Calculated properties

Compound  Space group  System  Theory  Remark  Result
TaW3Se8  Pmm2  +1.6% biaxial strain in the (010) plane, other dimensions held  rev-vdW-DF2  -  computed band gap 0.00 eV
rhombohedral CeNF  R-3m, #166  -  HSE06  -  volume 14.2 Å³/atom
orthorhombic Ta3Mo5  Imm2, #44  -  r2SCAN  -  lattice constant a 3.201 Å; lattice constant b 4.517 Å; lattice constant c 18.14 Å; density 12.95 g/cm³; mean distance to the nearest neighbour 2.735 Å; shortest distance from Ta to its first shell of neighbours 2.720 Å
rhombohedral LiN3  R-3m, #166  under +1.12% shear between [0001] and [1-100]  G0W0+BSE  -  binding energy of the lowest direct exciton 3.228 eV; refractive index at 589 nm with excitons 1.696
BaPb2  Pnma  -  HSE06  -  volume 38.7 Å³/atom
rhombohedral ordered Cd0.25Mg0.75Se0.5Te0.5  R3m, #160  -  r2SCAN+rVV10  -  mean electron effective mass 0.18 m_e
cubic PuPt  Pm-3m, #221  -  LDA (VWN)  -  computed band gap 0.00 eV
Ti3S4Te2  P-3m1  -  LDA  doubtful: it includes the strain energy of another functional's geometry  formation energy -1.36 eV/atom